First-principles data

crystal, space group, system, functional, remark, result, measured
AgAsS2, R-3m, -, revPBE+D3, -, computed E_g^dir 1.105 eV, "AgAsS2 (phase not stated): smallest direct gap 2.14 eV (293 K, photoconductivity spectral maximum)"
InTe, Fm-3m, "-3% uniaxial strain along [001], other dimensions held", PET-OMat-S (machine-learned potential), without LO-TO splitting, highest phonon wavenumber at q = 0 (without LO–TO splitting) 103 1/cm, -
BAlPSb, Pmm2, -, r2SCAN meta-GGA, -, computed energy gap 0.00 eV, -
Zn4SSeTe2, P3m1, -, Stillinger-Weber (force field), -, bulk modulus 86 GPa, -